First-principles data

crystal & system & method & remark & result \\
\hline
reaction Al(CH3)* + H* → Al* + CH4* on Al-terminated D023-ZrAl3(110) & - & optB88-vdW//rev-vdW-DF2 & the same calculation in rev-vdW-DF2 missed its lab check & reaction barrier referenced to the separately adsorbed reactants 1.95 eV \\
Mo(C$_6$H$_6$)(CO)$_3$* + O* → Mo(C$_6$H$_6$)(CO)$_2$* + CO$_2$* on Mo(110) (9.1 O/nm² precoverage) & 1.75 nm² cell & optB88-vdW//rev-vdW-DF2 & the same calculation in rev-vdW-DF2 missed its lab check on clean surfaces' barriers; the barrier may be far too high, as the path may not begin at the reactant's lowest pose & reaction barrier referenced to the separately adsorbed reactants 4.45 eV \\
reaction Ir(MeCp)(chd)* + H* → Ir(chd)* + MeCpH* on Ir(211) precovered with 5.5 H per nm² & 1.82 nm² cell, MeCpH: 1-methylcyclopentadiene, chd: 1,3-cyclohexadiene & optB88-vdW//rev-vdW-DF2 & the same calculation in rev-vdW-DF2 missed its lab check on clean surfaces' barriers; an adsorbate's ring lies on the surface, and has nearly left its metal; the barrier may be too low, as DFT didn't follow the whole path; a lower path may have been missed & reaction barrier referenced to the separately adsorbed reactants 0.64 eV \\
the reaction NH3* + O* → NH2* + OH* on Rh(111) precovered with 11.9 O per nm² & 1.01 nm² cell & r2SCAN+rVV10//rev-vdW-DF2 & the same calculation in rev-vdW-DF2 missed its lab check on clean surfaces' barriers; the slab's lower magnetic state isn't used & reaction barrier referenced to the separately adsorbed reactants 1.65 eV; E$_a$,rev (from separately adsorbed products) 0.62 eV; ΔE$_a$,app (covered − clean), with gas-phase reference states 1.40 eV \\
reaction Zr(CH3)2Cp2* + H* → Zr(CH3)Cp2* + CH4* on Si-terminated ZrSi2(021) (axes c < a < b) & - & RPBE//rev-vdW-DF2 & - & reaction barrier referenced to the separately adsorbed reactants 1.60 eV \\
surface reaction Hf(NH$_2$)Cl(ads) + H(ads) → Hf(NH$_2$)(ads) + HCl(ads) on Hf/N-terminated HfN(100) & - & rev-vdW-DF2 & this method missed its lab check; the saddle is only one stage's, and another may be higher; freeing the products takes more than this barrier; DFT didn't follow the whole path; a reactant or product has no intact minimum & reaction barrier referenced to the separately adsorbed reactants 3.70 eV \\
reaction Cu(hfac)(vtms)* + H* → Cu(vtms)* + Hhfac* on Al-terminated θ-CuAl2(001) precovered with 13.7 H per nm² & 1.83 nm² cell, Hhfac: hexafluoroacetylacetone (enol), hfac: hexafluoroacetylacetonate, vtms: vinyltrimethylsilane, SiC5H12 & rev-vdW-DF2 & this method missed its lab check on clean surfaces' barriers; the surface itself rearranges; the layer rearranges into a higher form than its reference, and a lower one may exist; it may split as it lands; may include a further rebuilding of the surface & reaction barrier referenced to the separately adsorbed reactants 1.92 eV \\
reaction Pt(CH3)3(Cp)* + H* → Pt(CH3)2(Cp)* + CH4* on Pt(111) & - & optB88-vdW//rev-vdW-DF2 & the same calculation in rev-vdW-DF2 missed its lab check & reaction barrier referenced to the separately adsorbed reactants 1.26 eV \\
RuF5* + Al* → AlF* + RuF4* on RuAl(110) (mixed Al/Ru termination) & - & r2SCAN+rVV10//rev-vdW-DF2 & the same calculation in rev-vdW-DF2 missed its lab check; the slab's lower magnetic state isn't used & reaction barrier referenced to the separately adsorbed reactants 0.05 eV \\
reaction Ni(CH2CHCH2)2* + H* → Ni(CH2CHCH2)* + CH3CHCH2* on Ni-terminated δ-Ni2Si(100) (axes b < a < c) precovered with 7.6 H per nm² & 1.05 nm² cell & r2SCAN+rVV10//rev-vdW-DF2 & the same calculation in rev-vdW-DF2 missed its lab check on clean surfaces' barriers; the layer rearranges into a higher form than its reference, and a lower one may exist & reaction barrier referenced to the separately adsorbed reactants 0.55 eV \\
step RuF5* + H* → RuF4* + HF* on Ru(0001) with a preadsorbed H coverage of 11.8 nm⁻² & in-plane cell area 1.02 nm² & r2SCAN+rVV10//rev-vdW-DF2 & the same calculation in rev-vdW-DF2 missed its lab check on clean surfaces' barriers; only an estimate, as no saddle converged & reaction barrier referenced to the separately adsorbed reactants 1.67 eV \\
the reaction Al(CH3)2* + NiCl2* → Al(CH3)2Cl* + NiCl* on Ni(111) & - & r2SCAN+rVV10//rev-vdW-DF2 & the same calculation in rev-vdW-DF2 missed its lab check; only an estimate, as no saddle converged & reaction barrier referenced to the separately adsorbed reactants 0.29 eV \\
reaction TiCp2* + H* → Ti(Cp)* + CpH* on Si-terminated TiSi(210) (axes b < c < a) & - & optB88-vdW//rev-vdW-DF2 & the same calculation in rev-vdW-DF2 missed its lab check; the surface itself rearranges; the path may rise further; a lower minimum lies just before the saddle; only an estimate, as no saddle converged & reaction barrier referenced to the separately adsorbed reactants 1.43 eV \\
reaction Sc(acac)3* + H* → Sc(acac)2* + Hacac* on Sc/Si-terminated ScSi(010) (axes c < a < b) & Hacac: acetylacetone (enol), acac: acetylacetonate & optB88-vdW//rev-vdW-DF2 & the same calculation in rev-vdW-DF2 missed its lab check & reaction barrier referenced to the separately adsorbed reactants 2.78 eV \\
the reaction Al(CH3CH(CH2)CH3)2* + CuCl* → Al(CH3CH(CH2)CH3)2Cl* + Cu* on Al/Cu-terminated η2-CuAl(001) (axes b < c < a) & - & optB88-vdW//rev-vdW-DF2 & the same calculation in rev-vdW-DF2 missed its lab check & reaction barrier referenced to the separately adsorbed reactants 0.29 eV \\
reaction RhCl(CO)2* + Si* → Rh(CO)2* + SiCl* on Si-terminated MnP-type RhSi(011) (axes b < a < c) precovered with 12.6 Si per nm² & 1.58 nm² cell & optB88-vdW//rev-vdW-DF2 & the same calculation in rev-vdW-DF2 missed its lab check on clean surfaces' barriers; the surface itself rearranges; an adsorbed state may be short-lived; it may split as it lands; the search may have missed a lower arrangement of the layer & reaction barrier referenced to the separately adsorbed reactants 0.42 eV \\
reaction Ti(CH$_3$)Cl$_3$* + Al* → Ti(CH$_3$)Cl$_2$* + AlCl* on Al-terminated Al$_3$Ti(110) precovered with 17.1 Al per nm² & 1.4 nm² cell & rev-vdW-DF2 & this method missed its lab check on clean surfaces' barriers; the surface itself rearranges; the layer rearranges into a higher form than its reference, and a lower one may exist; the program warned about an electronic state; the barrier may be too low, as DFT didn't follow the whole path; DFT didn't follow the whole path & reaction barrier referenced to the separately adsorbed reactants 0.11 eV \\
Si$_2$H$_6$_ads + I_ads → SiH$_3$SiH$_2$_ads + HI_ads on mixed Mo/Si-terminated tetragonal MoSi$_2$(110) & - & r2SCAN+rVV10//rev-vdW-DF2 & the same calculation in rev-vdW-DF2 missed its lab check; an adsorbate has partly split & reaction barrier referenced to the separately adsorbed reactants 1.22 eV \\
surface step MoBr$_4$* + H* ⟶ MoBr$_3$* + HBr* on Mo$_5$Si$_3$(110) terminated by Si & - & r2SCAN+rVV10//rev-vdW-DF2 & the same calculation in rev-vdW-DF2 missed its lab check; the path's real top is probably higher; only an estimate, as no saddle converged & reaction barrier referenced to the separately adsorbed reactants 2.73 eV \\
step Si$_3$H$_8$* + Br* → SiH$_3$SiH$_2$SiH$_2$* + HBr* on the C54 TiSi$_2$(131) surface terminated by Si/Ti (setting a < b < c) & - & r2SCAN+rVV10//rev-vdW-DF2 & the same calculation in rev-vdW-DF2 missed its lab check; the saddle has no imaginary mode on a rigid slab; close to its periodic image, so may depend on the cell's size & reaction barrier referenced to the separately adsorbed reactants 2.22 eV \\
reaction Sc(Me-amd)Cp2* + H* → Sc(Me-amd)(Cp)* + CpH* on Al/Sc-terminated Al3Sc(111) precovered with 6.9 H per nm² & 2.03 nm² cell, Me-amd: N,N'-dimethylacetamidinate & optB88-vdW//rev-vdW-DF2 & the same calculation in rev-vdW-DF2 missed its lab check on clean surfaces' barriers; the layer rearranges into a higher form than its reference, and a lower one may exist; the search may have missed a lower arrangement of the layer; the barrier may be too low, as DFT didn't follow the whole path; DFT didn't follow the whole path; the saddle is mainly another motion than the bond's breaking & reaction barrier referenced to the separately adsorbed reactants 1.63 eV \\
the reaction CoH(PF3)4* + H* → Co(PF3)4* + H2* on Co/Si-terminated CoSi2(110) & - & rev-vdW-DF2 & this method missed its lab check & reaction barrier referenced to the separately adsorbed reactants 0.67 eV \\
surface step Ta(CH$_3$)$_3$Cl$_2$* + H* → Ta(CH$_3$)$_3$Cl* + HCl* on the Si-terminated TaSi$_2$(10$\bar{1}$2) surface carrying 13.8 preadsorbed H per nm² & 1.53 nm² cell & rev-vdW-DF2 & this method missed its lab check on clean surfaces' barriers; the surface itself rearranges; the layer rearranges into a higher form than its reference, and a lower one may exist & reaction barrier referenced to the separately adsorbed reactants 2.10 eV \\
the reaction Ni(tmeda)Cl2* + AlH(CH3)2* → Ni(tmeda)Cl* + AlH(CH3)2Cl* on Al-terminated NiAl(100) & tmeda: tetramethylethylenediamine & RPBE//rev-vdW-DF2 & the barrier may be far too high, as the path may not begin at the reactant's lowest pose; only an estimate, as no saddle converged & reaction barrier referenced to the separately adsorbed reactants 0.47 eV \\